Computed values

Q: What does r2SCAN give for Sc4CoPt2Pd (R-3m)?
A: The formation enthalpy is -1.0 eV atom⁻¹.

Task: estimate the r2SCAN+SOC result for Al3Mg2Rh (R-3m, #166) (at p = 10 GPa).
Answer: V/N 15 Å³/atom

Task: estimate the SCAN result for Bi2LaMgNi2 (P-3m1, #164).
Answer: V/N 21 Å³/atom

Task: estimate the MACE-MPA-0 (machine-learned potential) result for Ba3O4Pb (Cmmm, #65).
Answer: V/N 21 Å³/atom

Task: estimate the PBEsol result for Fe3Ta2Zr (P4/mmm, #123) (-1.2% isotropic strain within the (001) plane).
Answer: net magnetic moment μ 0.3 μ_B/atom

Q: What does HSE06 give for CrFe2Ni9 (P4/mmm)?
A: The calculated electronic band gap is 0.0 eV.

Task: estimate the vdW-DF2 result for Ag2MnSb2Se6 (C2, #5) (44% unlike-species pairs, C2 ordering) (remark: doubtful: it includes the strain energy of another functional's geometry).
Answer: energy difference ΔE with respect to the C2/m ordered configuration -4.409 meV/atom

Q: What does PET-OMat-S (machine-learned potential) give for CrCs2Cu2Te4 (C2/m, #12) (remark: without LO-TO splitting)?
A: The top zone-centre optical mode is 203 cm^-1.